1. (111)-oriented Ti3In surface in Pm-3m, No. 221, d_slab = 11.9 Å: PET-OMAD-S (machine-learned potential) surface energy 1.7 J/m^2
2. MgY4In3 in I4/mmm, (100) surface, 5.2 Å film: PET-MAD-S 1.6 (machine-learned potential) surface energy 1.0 J/m^2
3. Zr2NbCN2 in P-3m1, (11-20) surface, 9.6 Å film: PET-OMat-S (machine-learned potential) surface energy 2.4 J/m^2
4. La4SbSe2S in Imma, (110) surface, 15.2 Å film: DFT (PBEsol) surface energy 0.6 J/m^2
5. (010)-oriented TiRu3P2 surface in Pmc2_1, No. 26, d_slab = 6.8 Å: DFT (LDA) (remark: doubtful: it includes the strain energy of another functional's geometry) surface energy 2.7 J/m^2
6. Ti2Ge in I4/mcm, (101) surface, 3.9 Å film: DFT (LDA) (remark: doubtful: it includes the strain energy of another functional's geometry) surface energy 2.1 J/m^2
7. (11-20)-oriented corundum-type indium oxide surface in R-3c, No. 167, d_slab = 5.5 Å: MACE-MPA-0 (machine-learned potential) surface energy 1.2 J/m^2
8. (100)-oriented LaRuCoB2 surface in I-4m2, No. 119, d_slab = 5.6 Å: HISS+SOC (remark: doubtful: it includes the strain energy of another functional's geometry) surface energy 2.5 J/m^2